Simulation summary

With HSE06 hybrid DFT, we obtain for Pd replacing Ni (Pd_Ni) (6-fold site) in La-Ni-In compound LaNiIn in P31m (1/9 substitution) a density of states within about 0.4 eV of the Fermi energy of 0.564 states/eV per atom.
Calculations on Ta2W2SSe7 in Pm with BEEF-vdW yield a density of states within about 0.4 eV of the Fermi energy of 0.483 states/eV per atom.
With r2SCAN+SOC, we obtain for neutral interstitial Pd (Pd_i) in Ba-Rh-Pd-Au compound Ba6RhPd2Au in R3 (30-atom supercell) a density of states within about 0.4 eV of the Fermi energy of 0.546 states/eV per atom.
With GAM, we obtain for the Sc-Pt-Ga compound Sc3Pt2Ga in Immm a density of states within about 0.4 eV of the Fermi energy of 0.615 states/eV per atom.